First-principles data

Formula & Symmetry & Case & Method & Remark & Result \\
\hline
C dangling bond on a top-layer C_Si antisite back-bonded to three C atoms near the polar-face SiO$_{2}$/4H-SiC interface (model 4) & - & 0.9 Å into the 4H-SiC from interface 1, the Si face, (0001), of 4H-SiC against SiO2, total charge 0, reaction: C• + H2 → C-H + H & LC-ωPBE & one path at one site in one model; the same calculation in HSE06 missed its lab check & energy of the initial state relative to the neutral dangling bond alone and H2 in the gas 0.19 eV; energy of the transition state relative to the neutral dangling bond alone and H2 in the gas 0.79 eV; energy of the final state relative to the neutral dangling bond alone and H2 in the gas 0.46 eV; reaction energy from separated reactants to separated products 0.34 eV \\
non-crystalline Si$_{3}$N$_{4}$ with 4.3 surface NH$_{2}$ and 4.3 surface NH per square nanometer & - & reaction N-H* + TiCl4 → N-TiCl3* + HCl at a full inhibitor layer of acetic acid (bound by AcOH + NH2* → C2H3O2* + NH3; 4.3 per nm²), less one molecule per cell,, cell footprint 1.16 nm², gas pressure set to 10 Pa & transition-state theory on optB88-vdW//r2SCAN+rVV10 & not checked against measurements; its edge-sharing tetrahedra may be unusually reactive; one patch of a glass that a learned potential made; the slab has a lower form; with estimated vibrations & log10 of the net rate per site in s⁻¹, ignoring competing reactions (150 °C) -2.0; log10 of the net rate per site in s⁻¹, ignoring competing reactions (250 °C) 0.8; log10 of the net rate per site in s⁻¹, ignoring competing reactions (350 °C) 1.2 \\
VIr3 & Pm-3m & - & PBEsol + Boltzmann transport & the same calculation in r2SCAN missed its lab check & phonon-limited resistivity at 295 K 11.1 μΩ cm; phonon-limited resistivity at 373 K 14.4 μΩ cm; phonon-limited resistivity at 673 K 27.4 μΩ cm \\
copper dialuminide & I4/mcm, #140 & P trapped at a vacancy of Cu, P coordinated by 2 Cu and 8 Al & r2SCAN+rVV10 on rescaled r2SCAN geometries & not checked against measurements & binding energy of interstitial P to the vacancy (positive if they attract, without zero-point energy) 1.29 eV; binding energy of interstitial P to the vacancy (positive if they attract, with zero-point energy from r2SCAN) 1.31 eV \\